Simulation summary

When ScGaN2 (space group R-3m, rhombohedral) is calculated with LDA, the lowest q = 0 optical phonon frequency ν_opt (minus sign if imaginary) is 139.8 cm⁻¹, the orientationally averaged electronic relative permittivity εr,∞ is 8.889, the long-wavelength index of refraction (isotropic average) is 2.981 and the birefringence (ne − no) is -0.062.

When Zn5SSe2Te2 (space group R3m, rhombohedral) is calculated with SevenNet-l3i5 (machine-learned potential), the lowest q = 0 optical phonon frequency ν_opt (minus sign if imaginary) is 27.59 cm⁻¹.

Experiment gives CaTiO3 (Pnma) an electronic permittivity of 6 (square of refractive index). Experiment gives CaTiO3 (perovskite, Pnma) a size of the birefringence of 0.017 (at 589 nm). Experiment gives CaTiO3 (perovskite, optically isometric) a refractive index of 2.38 (at 589 nm, stabilised by a few per cent calcium aluminate in solid solution). We ran LDA on CaTiO3 (space group P4mm) and found that its lowest q = 0 optical phonon frequency ν_opt (minus sign if imaginary) is 129.9 cm⁻¹, its orientationally averaged electronic relative permittivity εr,∞ is 5.679, its long-wavelength index of refraction (isotropic average) is 2.383 and its birefringence (ne − no) is -0.120.

When SrSnO3 (space group Pm-3m, cubic) (same cell size and shape as SrTiO3) is calculated with GGA-PBEsol, the lowest q = 0 optical phonon frequency ν_opt (minus sign if imaginary) is 132.0 cm⁻¹, the orientationally averaged electronic relative permittivity εr,∞ is 3.956, the long-wavelength index of refraction (isotropic average) is 1.989 and the birefringence (ne − no) is 0.000.

We ran GGA-PBEsol on CdZn5Se6 (space group P3m1, trigonal) and found that its lowest q = 0 optical phonon frequency ν_opt (minus sign if imaginary) is 26.90 cm⁻¹.

When Co2AgPd (space group P2/m, monoclinic) is calculated with EAM (force field), the lowest q = 0 optical phonon frequency ν_opt (minus sign if imaginary) is 76.65 cm⁻¹.

When GaAl2B2As5 (space group Imm2, orthorhombic) (-3% uniaxial deformation along [100], cell otherwise fixed) is calculated with MACE-MPA-0+D3(BJ) (machine-learned potential), the lowest q = 0 optical phonon frequency ν_opt (minus sign if imaginary) is 60.93 cm⁻¹.

We ran LDA on GeSi3 (space group C2/m, monoclinic) (at a pressure of 4 GPa) and found that its lowest q = 0 optical phonon frequency ν_opt (minus sign if imaginary) is 87.49 cm⁻¹.

We ran GGA-PBE on MoN (space group P6_3mc, hexagonal) and found that its lowest q = 0 optical phonon frequency ν_opt (minus sign if imaginary) is 94.49 cm⁻¹.

In the lab, SnO2 (rutile, P42/mnm) shows an electronic permittivity of 4. When anatase-type SnO2 is calculated with GGA-PBEsol, the lowest q = 0 optical phonon frequency ν_opt (minus sign if imaginary) is 145.9 cm⁻¹ and the orientationally averaged electronic relative permittivity εr,∞ is 4.183.

When SiGe (space group P-3m1) (-3% uniaxial strain along [0001]) is calculated with LDA, the lowest q = 0 optical phonon frequency ν_opt (minus sign if imaginary) is 60.44 cm⁻¹.

When SiC (space group Amm2, orthorhombic) (+1% equibiaxial strain in (001)) is calculated with Tersoff (force field), the lowest q = 0 optical phonon frequency ν_opt (minus sign if imaginary) is 276.1 cm⁻¹.

We ran GGA-PBE on BaSb2O6 (space group P-31m) (+2.4% biaxial strain in the (0001) plane, other dimensions held) and found that its lowest q = 0 optical phonon frequency ν_opt (minus sign if imaginary) is 75.20 cm⁻¹.

We ran MACE-MPA-0 (machine-learned potential) on RuNiAgAl2 (space group I4mm, tetragonal) and found that its lowest q = 0 optical phonon frequency ν_opt (minus sign if imaginary) is 100.2 cm⁻¹.

When ZrNbCN (space group P4/mmm, tetragonal) (-1.5% axial strain in the [001] direction) is calculated with CHGNet 0.3.0 (machine-learned potential), the lowest q = 0 optical phonon frequency ν_opt (minus sign if imaginary) is 97.61 cm⁻¹.

We ran GFN1-xTB (tight binding) on ZrS3 (space group P21/m) (remark: doubtful: it relaxed to a cell whose proportions differ from the given one's by over 8%) and found that its lowest q = 0 optical phonon frequency ν_opt (minus sign if imaginary) is 78.55 cm⁻¹.